Computed values

Crystal  Space group  System  Functional  Calculated band gap E_g [eV]
ordered Zn1.5Hg0.5WO4  P1  [001] axis strained by +2.4%, remaining dimensions unchanged  HSE  2.11
Mg2BaSe3  Immm  -  HSE  2.46